Relaxed structures from a DFT study of Pd on In's site in InAl7N8 (Cm)

They can include metastable forms and reference structures, such as a clean host or a free molecule. Learned potentials proposed many of the starting structures, and made any amorphous part.

A periodic cell (Al56In7N64Pd, charge -3), relaxed in r2SCAN with forces of up to 0.17 eV/Å left:
128
Lattice="-10.1702 -6.3149 -0.003 10.1702 -6.3149 0.003 0.0301 -6.3149 10.9582" pbc="T T T"
Al -0.028 -9.584 0.033
In 5.067 -9.475 0.007
N 1.934 -9.429 0.018
Al -5.376 -6.321 0.029
N -3.224 -6.317 0.026
In -0.028 -6.325 0.002
N 2.094 -6.308 0.004
Al 5.035 -6.317 0.04
N 6.942 -6.316 0.024
N 1.911 -3.175 0.02
N -2.996 -3.148 -0.001
Al -0.052 -3.082 0.041
Pd 0.417 -12.407 0.141
Al -2.556 -11.075 0.935
Al 2.43 -11.105 0.918
Al -7.665 -7.89 0.941
Al -2.566 -7.898 0.936
Al 7.676 -7.86 0.929
Al -2.571 -4.738 0.936
Al 2.518 -4.731 0.949
N -0.677 -8.027 0.997
Al 2.527 -7.89 0.951
N 4.4 -7.774 1.02
N 4.393 -4.854 1.018
N -0.682 -4.619 1
N -0.69 -1.693 1.014
N -0.78 -10.882 1.067
N -5.741 -7.849 1.066
N -5.779 -4.799 1.053
Al -0.001 -11.088 2.685
Al -0.032 -7.935 2.74
Al 5.072 -7.871 2.75
Al 10.159 -7.86 2.683
Al -0.033 -4.7 2.742
N -3.216 -11.075 2.774
Al 5.067 -11.061 2.757
N 1.922 -11.018 2.805
N -8.257 -7.914 2.778
Al -5.084 -7.886 2.769
N -3.17 -7.881 2.776
N 1.891 -7.908 2.765
N 6.976 -7.866 2.764
N -3.181 -4.751 2.771
Al 5.057 -4.754 2.756
N 1.891 -4.714 2.764
N -0.698 -9.496 3.53
N -5.786 -6.317 3.533
N 4.353 -6.316 3.522
N -0.701 -3.135 3.522
Al -2.493 -12.627 3.644
Al 2.487 -12.625 3.644
Al -7.589 -9.463 3.649
Al -2.58 -9.489 3.64
Al 7.585 -9.458 3.638
Al 2.464 -6.314 3.647
N -0.584 -12.632 3.687
N -5.665 -9.478 3.678
Al 2.589 -9.472 3.652
N 4.514 -9.461 3.676
Al -2.489 -6.313 3.653
N -0.572 -6.314 3.666
N -2.96 -12.629 5.486
Al -0.014 -12.631 5.508
N 1.943 -12.63 5.51
N -8.042 -9.466 5.481
Al -5.089 -9.467 5.511
N -3.139 -9.467 5.505
In 0.02 -9.471 5.475
N 2.134 -9.473 5.487
Al 5.082 -9.475 5.511
N 7.034 -9.477 5.507
In -5.055 -6.313 5.483
N -2.945 -6.313 5.493
Al -0.018 -6.313 5.536
N 1.941 -6.312 5.501
In 5.1 -6.313 5.471
In 0.013 -3.164 5.477
Al -2.521 -14.208 6.434
Al 2.552 -14.208 6.437
Al -2.522 -11.05 6.434
Al -7.615 -11.04 6.427
Al 2.552 -11.048 6.435
Al 2.553 -7.899 6.43
N -0.646 -14.093 6.492
N -0.646 -11.167 6.493
Al 7.668 -11.056 6.463
N -5.731 -10.929 6.473
N 4.434 -10.938 6.494
N -5.737 -8.003 6.494
N 4.438 -8.012 6.476
Al -2.506 -7.887 6.455
N -0.634 -7.79 6.506
N -0.628 -4.843 6.521
N -3.168 -14.235 8.229
Al -0.016 -14.198 8.244
N 1.906 -14.188 8.238
Al 5.084 -14.224 8.244
N -8.24 -11.054 8.211
Al -0.017 -11.065 8.243
N 1.905 -11.069 8.239
Al -5.079 -11.028 8.218
N -3.165 -11.024 8.232
Al 5.082 -11.034 8.241
N 6.983 -11.032 8.249
N -3.185 -7.911 8.244
N 1.913 -7.889 8.212
Al 5.09 -7.913 8.219
Al 10.174 -11.121 8.34
Al -0.011 -7.831 8.307
N -5.617 -12.628 9.047
N -0.724 -12.63 8.997
N -5.79 -9.471 8.993
N 4.37 -9.47 8.989
N -0.739 -6.325 8.997
Al -2.485 -15.794 9.136
N -0.577 -15.777 9.134
Al 2.488 -15.792 9.138
Al -7.585 -12.635 9.088
Al 2.581 -12.629 9.134
N 4.495 -12.628 9.14
Al -2.486 -9.463 9.138
N -0.572 -9.481 9.137
Al 2.479 -9.46 9.133
Al -2.631 -12.63 9.151
Al 7.626 -12.63 9.17
N -2.982 -15.792 10.949
N -7.596 -12.691 10.887
In 5.096 -9.48 10.949

A periodic cell (Al28In3N32Pd, charge -2, atomic moments summing to 0.8 μB), relaxed in r2SCAN with forces of up to 0.16 eV/Å left:
64
Lattice="-5.0701 6.3149 5.4776 5.0701 6.3149 -5.4776 -5.1002 6.3149 -5.4806" pbc="T T T"
Al -0.035 11.075 -8.256
N -0.718 9.489 -7.455
Al -2.607 9.478 -7.318
Al -2.496 12.633 -7.307
N -0.579 12.635 -7.272
Al -2.599 15.781 -7.326
N -2.664 6.348 -5.505
Al -0.159 6.327 -5.459
N 1.823 6.322 -5.463
N -3.143 9.488 -5.461
In 0.021 9.489 -5.497
N 2.126 9.464 -5.494
In -5.072 12.643 -5.492
N -2.957 12.631 -5.47
N -3.133 15.773 -5.464
Al -5.099 15.889 -5.466
Al -5.111 9.397 -5.441
Al 2.58 7.853 -4.556
Al -2.543 7.898 -4.536
N -5.77 8.002 -4.461
N -5.726 10.934 -4.505
Al -2.518 11.054 -4.516
N -0.638 11.162 -4.45
Al -2.521 14.208 -4.519
N -5.73 14.356 -4.506
N -5.825 17.261 -4.462
N -0.644 7.836 -4.446
Al -5.099 7.888 -2.784
Al -5.091 11.025 -2.753
Al -5.092 14.245 -2.757
N -3.178 4.722 -2.723
Al -0.005 4.746 -2.721
N 1.901 4.764 -2.709
N -3.172 7.917 -2.715
Al 0.004 7.889 -2.725
N 1.911 7.866 -2.713
N -3.186 11.024 -2.723
Al -0.003 11.109 -2.653
N -3.185 14.239 -2.727
N -0.707 6.318 -1.969
N -5.784 9.468 -1.971
N -0.78 12.625 -1.98
Al -7.586 12.624 -1.852
N -5.643 12.636 -1.9
Al -2.486 3.158 -1.842
N -0.568 3.159 -1.819
Al -2.598 6.32 -1.843
Al -2.49 9.475 -1.834
N -0.574 9.467 -1.824
Al -2.606 12.63 -1.8
N -3.126 6.318 0.02
In -5.071 9.463 -0.013
N -2.967 9.484 -0.01
Pd -9.85 12.466 -0.049
Al -5.084 6.314 0.053
Al -2.503 4.718 0.932
Al -2.511 7.92 0.937
Al -7.624 11.073 0.923
Al -2.546 11.097 0.923
N -5.715 7.78 1.028
N -5.724 11.13 1.031
N -3.141 4.739 2.725
N -3.158 7.886 2.739
Al -5.089 7.836 2.811

A periodic cell (Al56In7N64Pd, charge -2, atomic moments summing to 0.8 μB), relaxed in r2SCAN:
128
Lattice="-10.1702 -6.3149 -0.003 10.1702 -6.3149 0.003 0.0301 -6.3149 10.9582" pbc="T T T"
N -2.971 -9.48 0.001
N 1.93 -9.462 0.029
N -7.776 -6.287 0.003
Al -5.2 -6.311 0.039
N -3.184 -6.313 0.029
In -0.012 -6.304 0.003
N 2.106 -6.315 0.006
Al 5.041 -6.312 0.044
N 6.952 -6.311 0.029
N 1.944 -3.173 0.024
In 5.097 -3.169 0.002
Al -0.02 -3.065 0.024
Al -0.035 -9.537 0.053
Al -2.475 -11.081 0.933
Al -7.631 -7.877 0.929
Al -2.54 -7.899 0.947
Al 7.636 -7.863 0.936
Al -2.542 -4.723 0.944
Al 2.545 -11.05 0.956
N -0.664 -10.937 1.025
N -0.659 -8.005 1.008
Al 2.529 -7.894 0.953
N -5.723 -7.814 1.036
N 4.404 -7.777 1.021
N -5.717 -4.81 1.043
N 4.407 -4.85 1.021
Al 2.534 -4.735 0.953
N -0.658 -4.597 1
N -0.724 -1.697 1.03
Al -0.008 -11.054 2.704
Al 10.157 -7.875 2.713
Al -0.018 -4.701 2.744
N -3.181 -11.073 2.762
Al 5.094 -11.061 2.767
N 1.92 -11.029 2.774
N -8.257 -7.91 2.758
Al -5.078 -7.881 2.76
N -3.163 -7.877 2.772
Al -0.016 -7.921 2.752
N 1.904 -7.911 2.768
Al 5.072 -7.873 2.756
N 6.977 -7.869 2.769
N -3.161 -4.751 2.772
Al 5.082 -4.754 2.752
N 1.901 -4.716 2.765
N -0.693 -9.48 3.536
N -5.781 -6.315 3.526
N 4.368 -6.311 3.524
N -0.699 -3.139 3.524
Al -2.485 -12.627 3.646
Al 2.493 -12.629 3.641
Al -7.581 -9.466 3.645
Al -2.577 -9.483 3.645
Al 7.586 -9.459 3.647
N -0.569 -12.626 3.678
N -5.654 -9.475 3.67
Al 2.591 -9.477 3.654
N 4.517 -9.468 3.675
Al -2.479 -6.314 3.658
N -0.563 -6.31 3.671
Al 2.478 -6.312 3.652
In -5.061 -12.628 5.471
N -2.95 -12.63 5.486
Al -0.006 -12.63 5.509
N 1.951 -12.632 5.504
N -8.037 -9.473 5.481
Al -5.086 -9.471 5.513
N -3.133 -9.469 5.508
In 0.024 -9.464 5.49
N 2.139 -9.476 5.485
Al 5.087 -9.475 5.517
N 7.039 -9.476 5.509
In -5.053 -6.319 5.48
N -2.941 -6.317 5.494
Al -0.007 -6.319 5.54
N 1.949 -6.316 5.506
In 0.019 -3.165 5.48
Al -2.516 -14.207 6.437
Al 2.557 -14.212 6.436
Al -2.515 -11.052 6.437
Al 2.562 -11.051 6.435
Al -7.612 -11.049 6.438
Al 2.568 -7.9 6.434
N -0.639 -14.095 6.495
N -0.639 -11.169 6.495
Al 7.661 -11.057 6.457
N -5.728 -10.935 6.485
N 4.442 -10.941 6.493
N -5.734 -8.007 6.49
N 4.451 -8.01 6.486
Al -2.501 -7.89 6.459
N -0.624 -7.783 6.529
N -0.633 -4.847 6.517
N -3.158 -14.232 8.239
Al -0.003 -14.198 8.245
N 1.916 -14.195 8.242
Al 5.081 -14.23 8.24
N -8.25 -11.072 8.233
Al -0.003 -11.068 8.242
N 1.919 -11.072 8.24
Al -5.077 -11.036 8.23
N -3.163 -11.032 8.237
Al 5.086 -11.035 8.241
N 6.989 -11.032 8.247
N -3.188 -7.917 8.245
N 1.944 -7.888 8.222
Al 5.096 -7.913 8.233
Al 10.165 -11.105 8.307
Al 0.018 -7.842 8.331
N -0.705 -12.633 9.001
N -5.793 -9.477 8.994
N 4.391 -9.474 9.002
N -0.768 -6.319 8.994
Al -2.475 -15.796 9.138
N -0.56 -15.783 9.145
Al 2.488 -15.8 9.14
Al -7.574 -12.64 9.138
N -5.619 -12.631 9.102
Al -2.601 -12.631 9.142
Al 2.592 -12.632 9.135
N 4.507 -12.632 9.142
Al -2.479 -9.468 9.134
N -0.569 -9.491 9.135
Al 2.501 -9.468 9.135
Al 7.584 -12.634 9.167
Pd 0.313 -6.493 10.851
In 5.113 -15.775 10.953
N -2.958 -9.464 10.954

A periodic cell (Al28In3N32Pd, charge +3), relaxed in HSE06:
64
Lattice="-5.0701 6.3149 5.4776 5.0701 6.3149 -5.4776 -5.1002 6.3149 -5.4806" pbc="T T T"
Al 0.015 11.079 -8.149
N -0.719 9.515 -7.471
Al -2.604 9.503 -7.326
Al -2.524 12.64 -7.304
N -0.591 12.639 -7.284
Al -2.604 15.776 -7.326
N -3.186 6.325 -5.458
Al -0.057 6.325 -5.46
N 1.902 6.325 -5.455
Pd 5.033 6.325 -5.477
Al -5.059 9.532 -5.519
N -3.149 9.5 -5.467
In -0.02 9.494 -5.492
N 2.105 9.464 -5.465
In -5.088 12.64 -5.483
N -2.984 12.64 -5.478
Al -5.059 15.747 -5.518
N -3.149 15.78 -5.467
N -5.691 7.902 -4.557
N -5.691 17.377 -4.557
N -0.714 7.789 -4.503
Al 2.465 7.888 -4.539
Al -2.576 7.968 -4.496
N -5.742 10.915 -4.477
Al -2.543 11.085 -4.518
Al -2.544 14.195 -4.518
N -5.742 14.364 -4.476
N -0.659 11.186 -4.426
N -3.177 4.725 -2.707
Al -0.029 4.783 -2.747
N 1.905 4.771 -2.741
Al -5.056 7.885 -2.671
N -3.177 7.925 -2.707
Al -0.029 7.867 -2.747
N 1.905 7.879 -2.742
Al -5.101 11.032 -2.729
Al 0.037 11.003 -2.725
N -3.174 11.056 -2.705
Al -5.101 14.248 -2.728
N -3.174 14.223 -2.705
N -0.705 6.325 -1.957
N -5.788 9.45 -1.993
Al -7.609 12.639 -1.896
Al -2.499 3.159 -1.821
N -0.575 3.183 -1.829
Al -2.582 6.325 -1.818
Al -2.498 9.49 -1.82
N -0.574 9.467 -1.829
N -5.703 12.64 -1.818
Al -2.682 12.639 -1.809
N -0.648 12.639 -1.801
N -3.134 6.325 0.031
In -5.09 9.47 -0.014
N -2.965 9.501 0.012
Al -5.081 6.325 0.06
Al -2.527 4.736 0.944
Al -2.527 7.914 0.944
Al -2.604 11.077 0.939
Al -7.646 10.997 0.981
N -5.784 11.175 0.975
N -5.729 7.779 1.053
N -3.155 4.751 2.764
N -3.155 7.898 2.764
Al -5.033 7.962 2.753

A periodic cell (Al28In3N32Pd, charge +2, net moment 1 μB), relaxed in HSE06:
64
Lattice="-5.0701 6.3149 5.4776 5.0701 6.3149 -5.4776 -5.1002 6.3149 -5.4806" pbc="T T T"
Al 0.008 11.072 -8.149
N -0.721 9.501 -7.458
Al -2.609 9.488 -7.317
Al -2.52 12.63 -7.297
N -0.593 12.63 -7.266
Al -2.609 15.772 -7.317
N -3.187 6.315 -5.451
Al -0.052 6.315 -5.455
N 1.922 6.315 -5.461
N 2.115 9.446 -5.458
Al -5.072 9.484 -5.494
N -3.155 9.482 -5.46
In -0.01 9.469 -5.488
In -5.09 12.63 -5.474
N -2.985 12.63 -5.47
Al -5.072 15.776 -5.494
N -3.155 15.778 -5.46
Al -0.018 12.63 -5.416
N -0.717 7.774 -4.492
N -5.685 7.889 -4.493
Al -2.592 7.932 -4.495
Al 2.502 7.872 -4.524
N -5.742 10.902 -4.476
Al -2.542 11.064 -4.52
Al -2.542 14.195 -4.52
N -5.742 14.357 -4.476
N -5.685 17.37 -4.493
N -0.659 11.158 -4.45
N -3.174 4.714 -2.691
Al -0.031 4.767 -2.739
N 1.901 4.761 -2.73
Al -5.062 7.873 -2.672
N -3.174 7.916 -2.691
Al -0.031 7.863 -2.739
N 1.901 7.868 -2.73
Al -5.108 11.022 -2.725
N -3.184 11.043 -2.708
Al 0.02 11.022 -2.731
Al -5.109 14.238 -2.725
N -3.184 14.217 -2.708
N -5.792 9.443 -1.981
N -0.704 6.315 -1.949
Al -7.632 12.63 -1.869
N -0.677 12.63 -1.933
Al -2.496 3.145 -1.816
N -0.573 3.162 -1.823
Al -2.585 6.315 -1.81
Al -2.496 9.485 -1.816
N -0.573 9.467 -1.823
N -5.711 12.63 -1.813
Al -2.64 12.63 -1.831
N -3.134 6.315 0.038
In -5.08 9.476 -0.01
N -2.955 9.499 0.02
Pd -0.065 12.63 -0.025
Al -2.525 4.723 0.949
Al -2.525 7.906 0.949
N -5.728 7.787 1.028
Al -7.662 11.013 0.983
Al -2.568 11.073 0.954
N -5.787 11.171 0.986
Al -5.05 7.922 2.746
N -3.158 4.74 2.761
N -3.158 7.89 2.761

A periodic cell (Al28In3N32Pd, charge +1, net moment 2 μB), relaxed in HSE06 with forces of up to 0.13 eV/Å left:
64
Lattice="-5.0701 6.3149 5.4776 5.0701 6.3149 -5.4776 -5.1002 6.3149 -5.4806" pbc="T T T"
Al -0.009 11.049 -8.179
N -0.726 9.484 -7.445
Al -2.613 9.483 -7.314
Al -2.519 12.63 -7.306
N -0.593 12.63 -7.292
Al -2.613 15.777 -7.314
N -3.147 6.309 -5.453
N 1.947 6.315 -5.453
Al -5.095 9.492 -5.474
N -3.162 9.481 -5.46
In -0.011 9.469 -5.483
N 2.106 9.462 -5.465
In -5.086 12.63 -5.483
N -2.98 12.629 -5.476
Al -5.092 15.766 -5.474
N -3.16 15.775 -5.46
Al -0.028 6.314 -5.444
Al -0.03 12.63 -5.431
N -0.71 7.772 -4.488
Al -2.591 7.922 -4.507
Al 2.54 7.893 -4.529
N -5.701 7.99 -4.488
N -5.749 10.934 -4.469
Al -2.546 11.06 -4.523
N -0.665 11.16 -4.455
Al -2.546 14.198 -4.523
N -5.748 14.327 -4.47
N -5.691 17.274 -4.488
N -3.18 4.718 -2.7
Al -0.027 4.763 -2.739
N 1.904 4.757 -2.733
Al -5.082 7.897 -2.705
N -3.182 7.911 -2.701
Al -0.028 7.867 -2.739
N 1.903 7.873 -2.733
Al -5.108 11.032 -2.722
N -3.181 11.042 -2.707
Al 0.002 11.041 -2.72
Al -5.108 14.228 -2.722
N -3.181 14.218 -2.707
N -0.707 6.315 -1.956
N -5.796 9.462 -1.967
Al -7.624 12.628 -1.852
N -0.674 12.632 -1.937
Al -2.5 3.155 -1.82
N -0.578 3.168 -1.823
Al -2.593 6.315 -1.814
Al -2.5 9.476 -1.821
N -0.578 9.463 -1.823
N -5.701 12.63 -1.799
Al -2.61 12.631 -1.827
N -3.148 6.315 0.033
In -5.079 9.475 -0.006
N -2.961 9.483 0.014
Pd -0.026 12.624 -0.003
Al -2.53 11.053 0.949
Al -2.53 4.732 0.953
N -5.734 7.785 1.022
Al -2.529 7.898 0.954
Al -7.658 11.019 0.971
N -5.778 11.17 0.99
N -3.166 4.746 2.767
Al -5.067 7.906 2.758
N -3.165 7.883 2.768

A periodic cell (Al28In3N32Pd, net moment 3 μB), relaxed in HSE06 with forces of up to 0.13 eV/Å left:
64
Lattice="-5.0701 6.3149 5.4776 5.0701 6.3149 -5.4776 -5.1002 6.3149 -5.4806" pbc="T T T"
Al -0.025 11.049 -8.205
N -0.729 9.481 -7.442
Al -2.618 9.478 -7.311
Al -2.517 12.63 -7.304
N -0.593 12.63 -7.288
Al -2.618 15.782 -7.311
N -2.983 6.315 -5.469
N 1.902 6.315 -5.452
Al -5.109 9.464 -5.458
N -3.164 9.475 -5.456
In -0.007 9.475 -5.485
N 2.102 9.468 -5.471
In -5.089 12.63 -5.482
N -2.982 12.63 -5.472
Al -5.109 15.796 -5.458
N -3.164 15.784 -5.455
Al -0.05 6.315 -5.442
Al -0.034 12.63 -5.431
N -0.679 7.79 -4.471
Al -2.564 7.896 -4.524
Al 2.538 7.881 -4.536
N -5.743 7.984 -4.481
N -5.751 10.933 -4.473
Al -2.55 11.055 -4.521
N -0.667 11.16 -4.456
Al -2.549 14.205 -4.521
N -5.751 14.326 -4.473
N -5.743 17.276 -4.481
N -3.185 4.72 -2.711
Al -0.019 4.756 -2.729
N 1.902 4.757 -2.721
Al -5.095 7.896 -2.728
N -3.185 7.909 -2.711
Al -0.019 7.874 -2.729
N 1.902 7.873 -2.721
Al -5.106 11.03 -2.726
N -3.187 11.035 -2.71
Al -0.012 11.063 -2.707
Al -5.106 14.229 -2.726
N -3.187 14.225 -2.71
N -0.711 6.315 -1.955
N -5.799 9.463 -1.965
N -0.716 12.63 -1.938
Al -2.502 3.158 -1.825
N -0.58 3.162 -1.818
Al -2.6 6.315 -1.824
Al -2.503 9.472 -1.825
N -0.58 9.468 -1.818
Al -7.602 12.63 -1.829
N -5.676 12.63 -1.82
Al -2.614 12.63 -1.814
N -3.149 6.315 0.03
In -5.077 9.47 -0.007
N -2.968 9.476 0.007
Pd -10.14 12.63 -0.019
Al -2.532 11.063 0.942
Al -2.532 4.73 0.956
N -5.737 7.784 1.021
Al -2.532 7.9 0.956
Al -7.634 11.048 0.954
N -5.749 11.154 1.006
N -3.17 4.751 2.766
Al -5.082 7.882 2.771
N -3.17 7.879 2.766

A periodic cell (Al28In3N32Pd, charge -1, net moment 2 μB), relaxed in HSE06 with forces of up to 0.14 eV/Å left:
64
Lattice="-5.0701 6.3149 5.4776 5.0701 6.3149 -5.4776 -5.1002 6.3149 -5.4806" pbc="T T T"
Al -0.026 11.053 -8.206
N -0.73 9.476 -7.433
Al -2.619 9.473 -7.305
Al -2.513 12.63 -7.3
N -0.595 12.63 -7.276
Al -2.62 15.786 -7.306
N -2.959 6.315 -5.459
N 1.902 6.315 -5.456
N -3.167 9.469 -5.452
In 0.004 9.455 -5.487
N 2.112 9.461 -5.468
In -5.083 12.629 -5.476
N -2.977 12.63 -5.466
N -3.167 15.791 -5.452
Al -0.056 6.315 -5.437
Al -5.117 9.433 -5.442
Al -0.037 12.63 -5.431
Al -5.117 15.826 -5.442
N -0.679 7.789 -4.459
Al -2.577 7.877 -4.521
Al 2.567 7.874 -4.528
N -5.75 10.934 -4.478
Al -2.543 11.047 -4.521
N -0.661 11.139 -4.486
Al -2.543 14.213 -4.522
N -5.751 14.325 -4.478
N -5.739 7.988 -4.442
N -5.739 17.271 -4.441
N -3.18 4.72 -2.696
Al -0.019 4.752 -2.721
N 1.9 4.758 -2.712
Al -5.097 7.891 -2.729
N -3.181 7.909 -2.696
Al -0.02 7.878 -2.721
N 1.899 7.872 -2.712
Al -5.112 11.028 -2.728
N -3.198 11.025 -2.716
Al -0.024 11.079 -2.72
Al -5.112 14.232 -2.729
N -3.198 14.235 -2.716
N -0.76 12.63 -2.075
N -5.801 9.468 -1.956
N -0.709 6.315 -1.947
Al -2.499 3.155 -1.823
N -0.58 3.157 -1.817
Al -2.599 6.315 -1.819
Al -2.499 9.475 -1.823
N -0.58 9.473 -1.817
Al -7.616 12.63 -1.808
N -5.676 12.63 -1.823
Al -2.598 12.63 -1.835
N -3.147 6.315 0.035
In -5.066 9.49 -0.01
N -2.959 9.483 0.01
Al -2.503 11.071 0.949
Al -2.53 4.726 0.958
N -5.732 7.806 0.991
Al -2.53 7.904 0.958
Al -7.646 11.068 0.956
N -5.749 11.156 1.019
N -3.17 4.75 2.762
Al -5.093 7.866 2.757
N -3.17 7.88 2.762
Pd -5.057 6.314 5.4

A periodic cell (Al28In3N32Pd, charge -2, net moment 1 μB), relaxed in HSE06:
64
Lattice="-5.0701 6.3149 5.4776 5.0701 6.3149 -5.4776 -5.1002 6.3149 -5.4806" pbc="T T T"
Al -0.036 11.063 -8.232
N -0.738 9.486 -7.432
Al -2.625 9.475 -7.298
Al -2.507 12.631 -7.298
N -0.592 12.632 -7.269
Al -2.616 15.781 -7.309
In 0.002 9.473 -5.481
N 2.102 9.465 -5.478
In -5.082 12.641 -5.481
N -2.974 12.627 -5.46
Al -5.109 15.868 -5.452
N -2.809 6.309 -5.426
Al -0.114 6.315 -5.43
N 1.845 6.318 -5.447
Al -5.128 9.41 -5.429
N -3.16 9.481 -5.444
Al -0.034 12.627 -5.42
N -3.15 15.771 -5.449
Al -2.574 7.881 -4.514
Al 2.59 7.863 -4.544
N -5.763 8.012 -4.454
N -5.746 10.948 -4.492
Al -2.532 11.051 -4.503
N -0.65 11.148 -4.452
Al -2.537 14.207 -4.511
N -5.749 14.337 -4.49
N -5.754 17.269 -4.455
N -0.672 7.813 -4.449
Al -5.115 7.892 -2.77
N -3.185 4.719 -2.698
Al -0.011 4.749 -2.716
N 1.904 4.76 -2.706
N -3.189 7.914 -2.694
Al -0.014 7.883 -2.722
N 1.9 7.866 -2.707
Al -5.124 11.024 -2.736
N -3.218 11.019 -2.712
Al -5.126 14.243 -2.737
N -3.222 14.248 -2.72
Al -0.025 11.109 -2.644
N -0.855 12.648 -2.068
N -0.712 6.316 -1.952
N -5.801 9.468 -1.95
Al -2.506 3.157 -1.823
N -0.586 3.167 -1.814
Al -2.608 6.318 -1.827
Al -2.505 9.474 -1.821
N -0.59 9.46 -1.819
Al -7.621 12.614 -1.791
N -5.675 12.634 -1.845
Al -2.653 12.637 -1.811
N -3.144 6.318 0.033
In -5.063 9.477 -0.01
N -2.962 9.485 0.011
Al -2.524 4.721 0.95
Al -2.497 11.092 0.935
N -5.725 7.8 1.008
Al -2.527 7.909 0.959
Al -7.634 11.058 0.958
N -5.733 11.13 1.035
N -3.157 4.74 2.746
Al -5.116 7.859 2.789
N -3.178 7.877 2.768
Pd -4.881 6.172 5.236

A periodic cell (Al28In3N32Pd, charge -3), relaxed in HSE06 with forces of up to 0.15 eV/Å left:
64
Lattice="-5.0701 6.3149 5.4776 5.0701 6.3149 -5.4776 -5.1002 6.3149 -5.4806" pbc="T T T"
Al -0.05 11.068 -8.248
N -0.731 9.492 -7.423
Al -2.615 9.487 -7.315
Al -2.505 12.64 -7.296
N -0.59 12.639 -7.261
Al -2.614 15.792 -7.315
N 1.807 6.324 -5.45
N -3.15 9.493 -5.452
In 0.009 9.491 -5.477
N 2.105 9.469 -5.491
In -5.076 12.64 -5.48
N -2.969 12.64 -5.46
N -3.15 15.787 -5.452
N -2.637 6.324 -5.419
Al -0.228 6.325 -5.437
Al -5.119 9.373 -5.446
Al -0.031 12.64 -5.409
Al -5.12 15.905 -5.446
Al 2.57 7.858 -4.554
Al -2.565 7.902 -4.518
N -5.737 10.933 -4.51
Al -2.531 11.062 -4.504
Al -2.531 14.217 -4.504
N -5.738 14.346 -4.509
N -0.66 7.852 -4.424
N -5.784 8.003 -4.444
N -0.649 11.162 -4.449
N -5.783 17.276 -4.444
Al -5.121 7.896 -2.77
N -3.193 4.729 -2.699
Al -0.006 4.751 -2.709
N 1.903 4.777 -2.701
N -3.193 7.921 -2.7
Al -0.006 7.899 -2.709
N 1.903 7.873 -2.701
Al -5.14 11.033 -2.745
N -3.235 11.02 -2.726
Al -5.141 14.246 -2.745
N -3.235 14.259 -2.726
Al -0.016 11.135 -2.623
N -0.902 12.64 -2.075
N -0.711 6.325 -1.952
N -5.8 9.473 -1.945
N -5.69 12.639 -1.88
Al -2.506 3.159 -1.834
N -0.59 3.174 -1.814
Al -2.606 6.325 -1.835
Al -2.505 9.491 -1.834
N -0.589 9.476 -1.815
Al -7.697 12.64 -1.797
Al -2.686 12.64 -1.805
Pd -9.821 12.642 -0.361
N -3.137 6.324 0.022
In -5.062 9.473 0.001
N -2.966 9.495 -0.014
Al -2.512 4.718 0.937
Al -2.513 7.931 0.936
Al -2.499 11.106 0.924
N -5.72 7.803 1.03
Al -7.634 11.062 0.96
N -5.729 11.113 1.053
N -3.149 4.729 2.715
N -3.149 7.921 2.714
Al -5.086 7.83 2.855

A periodic cell (Al28In3N32Pd, charge +3), relaxed in DD-RSH-CAM with forces of up to 0.14 eV/Å left:
64
Lattice="-5.0701 6.3149 5.4776 5.0701 6.3149 -5.4776 -5.1002 6.3149 -5.4806" pbc="T T T"
Al 0.017 11.081 -8.145
N -0.719 9.518 -7.474
Al -2.602 9.505 -7.329
Al -2.523 12.64 -7.305
N -0.589 12.639 -7.283
Al -2.601 15.775 -7.328
N -3.191 6.325 -5.458
Al -0.064 6.325 -5.46
N 1.899 6.324 -5.455
Pd 5.036 6.325 -5.477
Al -5.057 9.534 -5.521
N -3.148 9.501 -5.467
In -0.024 9.495 -5.492
N 2.104 9.461 -5.465
In -5.089 12.64 -5.482
N -2.981 12.64 -5.479
Al -5.057 15.744 -5.52
N -3.148 15.779 -5.467
N -5.688 7.896 -4.559
N -5.688 17.383 -4.559
N -0.716 7.787 -4.501
Al 2.462 7.886 -4.541
Al -2.575 7.972 -4.493
N -5.742 10.91 -4.477
Al -2.542 11.089 -4.517
Al -2.542 14.191 -4.517
N -5.742 14.368 -4.476
N -0.659 11.188 -4.422
N -3.177 4.725 -2.706
Al -0.03 4.785 -2.747
N 1.905 4.771 -2.744
Al -5.053 7.883 -2.667
N -3.177 7.926 -2.706
Al -0.03 7.864 -2.747
N 1.905 7.879 -2.744
Al -5.103 11.028 -2.732
Al 0.038 10.998 -2.726
N -3.175 11.058 -2.704
N -3.175 14.221 -2.704
Al -5.103 14.251 -2.731
N -0.704 6.325 -1.958
N -5.788 9.447 -1.997
Al -7.611 12.639 -1.903
Al -2.499 3.157 -1.818
N -0.574 3.183 -1.829
Al -2.579 6.325 -1.818
Al -2.498 9.493 -1.818
N -0.573 9.467 -1.828
N -5.707 12.639 -1.819
Al -2.688 12.639 -1.806
N -0.644 12.639 -1.796
N -3.131 6.325 0.031
In -5.095 9.47 -0.014
N -2.966 9.503 0.013
Al -5.081 6.325 0.066
Al -2.524 4.732 0.942
Al -2.524 7.918 0.942
Al -2.608 11.078 0.937
Al -7.645 10.993 0.985
N -5.786 11.178 0.976
N -5.729 7.777 1.057
N -3.155 4.75 2.762
N -3.155 7.899 2.762
Al -5.032 7.966 2.752
